HSE run on magnesium orthogermanate (Mg₂GeO₄) (Pnma), (100) face, terminated by Mg over 2 O, from the bulk band edges finished: ionization potential = 6.74 eV
HSE run on monoclinic zirconium oxide, complex formed by strontium replacing zirconium and magnesium replacing zirconium (Sr_Zr–Mg_Zr) (remark: shallow levels aren't counted) finished: lowest stable charge = -4 e